{"formula": "monoclinic AgCdInSe3", "sg": "#8", "xc": "r2SCAN+rVV10", "ΔE for the lowest-energy site swap of two unlike atoms [eV]": 0.14}
{"formula": "monoclinic ZrFe3Si2", "sg": "#12", "xc": "r2SCAN meta-GGA", "ΔE for the lowest-energy site swap of two unlike atoms [eV]": 2.01}
{"formula": "Y2ZrO5", "sg": "P21/c", "case": "elements: metals", "xc": "r2SCAN meta-GGA", "ΔE for the lowest-energy site swap of two unlike atoms [eV]": 0.26}
{"formula": "orthorhombic Th3CoSi2", "sg": "#62", "xc": "r2SCAN meta-GGA", "ΔE for the lowest-energy site swap of two unlike atoms [eV]": 1.28}
{"formula": "zinc-blende gallium bismuthide", "sg": "#216", "xc": "r2SCAN+rVV10", "ΔE for the lowest-energy site swap of two unlike atoms [eV]": 0.68}
{"formula": "tetragonal Ag2CuTaTe4", "sg": "#111", "xc": "r2SCAN meta-GGA", "ΔE for the lowest-energy site swap of two unlike atoms [eV]": 0.16}
{"formula": "cubic Au3HfTe4", "sg": "#215", "xc": "r2SCAN meta-GGA", "ΔE for the lowest-energy site swap of two unlike atoms [eV]": 1.52}
{"formula": "orthorhombic Ca5In2Sb6", "sg": "#55", "xc": "r2SCAN meta-GGA", "ΔE for the lowest-energy site swap of two unlike atoms [eV]": 1.98}
{"formula": "Bi2Ti4O11", "sg": "C2/m", "xc": "r2SCAN meta-GGA", "ΔE for the lowest-energy site swap of two unlike atoms [eV]": 3.28}
{"formula": "orthorhombic KGe3As3", "sg": "#62", "case": "elements: metals", "xc": "r2SCAN+rVV10", "ΔE for the lowest-energy site swap of two unlike atoms [eV]": 0.30}
{"formula": "W5Mo4", "sg": "I4/mmm", "xc": "r2SCAN meta-GGA", "ΔE for the lowest-energy site swap of two unlike atoms [eV]": -0.02}
{"formula": "monoclinic HgSnS", "sg": "#11", "xc": "r2SCAN+rVV10", "ΔE for the lowest-energy site swap of two unlike atoms [eV]": 0.50}
{"formula": "triclinic Ni2Ir13", "sg": "#2", "xc": "r2SCAN meta-GGA", "ΔE for the lowest-energy site swap of two unlike atoms [eV]": -0.04}
{"formula": "monoclinic PaFeAl", "sg": "#12", "xc": "r2SCAN meta-GGA", "remark": "another defect is cheaper", "ΔE for the lowest-energy site swap of two unlike atoms [eV]": 2.48}
{"formula": "monoclinic rhodium diarsenide (RhAs2)", "sg": "#14", "xc": "r2SCAN meta-GGA", "ΔE for the lowest-energy site swap of two unlike atoms [eV]": 4.30}
{"formula": "YAg", "sg": "Pm-3m", "case": "elements: metals", "xc": "r2SCAN meta-GGA", "ΔE for the lowest-energy site swap of two unlike atoms [eV]": 2.16}